First-principles data

When tetragonal La₂RuPd in P4/mmm is calculated with PET-OMat-S (machine-learned potential), the formation energy is -0.46 eV per atom. When SnSi4C5 in P3m1 is calculated with LDA, the formation energy is 0.05 eV per atom. When tetragonal IrCo₂AlGa₂ in I4mm is calculated with PBEsol, the formation energy is -0.47 eV per atom. When trigonal W₃VN₄ in P3m1 is calculated with PET-OMat-S (machine-learned potential), the formation energy is -0.34 eV per atom. When tetragonal Au₂Ni₄In₂BC in I4/mmm is calculated with optB88-vdW (remark: doubtful: it includes the strain energy of another functional's geometry), the formation energy is 0.20 eV per atom. When MgCd2Zn3Se6 in P3m1 is calculated with MACE-MPA-0 (machine-learned potential), the formation energy is -0.76 eV per atom. When Cs3Br2Cl in Cmcm is calculated with PET-OMAD-S (machine-learned potential), the formation energy is -1.90 eV per atom. We ran PBEsol on monoclinic Mg₃Pd₆AgAu₂ in C2/m and found that its formation energy is -0.50 eV per atom. When orthorhombic Ga₃AlNAs₃ in Pmm2 is calculated with HSE06, the formation energy is -0.30 eV per atom. When orthorhombic La₂AgCu in Amm2 is calculated with LDA, the formation energy is -0.14 eV per atom. We ran OFR2 on orthorhombic Ru₃NiAl₄ in Pmmm and found that its formation energy is -0.69 eV per atom. We ran PET-OMat-S (machine-learned potential) on tetragonal Cu₂HgTiSe₄ in I-42m and found that its formation energy is -0.47 eV per atom. We ran rVV10 on LiH2I in Pmmn and found that its formation energy is -0.73 eV per atom. When Cd5S3Se2 in R3m is calculated with PBEsol, the formation energy is -0.61 eV per atom. When monoclinic Cs₄Pt₂S₂TeSe in Cm is calculated with PBEsol, the formation energy is -0.90 eV per atom. When A15 Nb₃Te is calculated with LDA, the formation energy is -0.26 eV per atom. We ran HSE06 on Mo3WO6 in R3 and found that its formation energy is -1.63 eV per atom. When cubic HfWZn₄ in F-43m is calculated with PBEsol, the formation energy is -0.10 eV per atom. When triclinic CsTlCu₂Br₃Cl in P1 is calculated with PET-MAD-S 1.6 (machine-learned potential), the formation energy is -1.04 eV per atom. We ran r²SCAN+D3(BJ) on Sr2ZnO3 in Pnma (remark: doubtful: it includes the strain energy of another functional's geometry) and found that its formation energy is -2.59 eV per atom. We ran PBEsol on orthorhombic ScNi₄Pb in Cmmm and found that its formation energy is -0.15 eV per atom. When trigonal CoNiCu in P3m1 is calculated with r2SCAN, the formation energy is 0.06 eV per atom. When rhombohedral SnGeSb₂Se₅ in R3m is calculated with rVV10, the formation energy is -0.28 eV per atom. When monoclinic Al₂In₂PAsSb₂ in Cm is calculated with MACE-MPA-0 (machine-learned potential), the formation energy is -0.21 eV per atom. When orthorhombic BaSrIn₂N₂ in Imma is calculated with PBEsol, the formation energy is -0.46 eV per atom. We ran PBEsol on rhombohedral SrHg₂As₂ in R-3m and found that its formation energy is -0.33 eV per atom. We ran LDA on monoclinic HgSnSTe in C2/m and found that its formation energy is -0.31 eV per atom. When BaMoO4 in Cmcm is calculated with r2SCAN, the formation energy is -2.71 eV per atom. In experiments on BaMoO4 (tetragonal, I41/a), the formation enthalpy is -1516.3 kJ/mol (298 K). We ran HSE06 on rhombohedral NaAg₂AlF₆ in R-3 and found that its formation energy is -2.56 eV per atom. When monoclinic BaSr₄N₂Te₂ in C2/m is calculated with PBEsol+D3 (remark: doubtful: it relaxed to a cell whose proportions differ from the given one's by over 8%), the formation energy is -1.25 eV per atom. We ran r2SCAN on hexagonal BaPtCu₄ in P-6m2 and found that its formation energy is -0.18 eV per atom. When cubic MgHfPdIn in F-43m is calculated with HSE06, the formation energy is -0.44 eV per atom.